* Ag2TiMoO6 (P4/mmm): DFT (PBE) formation energy -1.58 eV/atom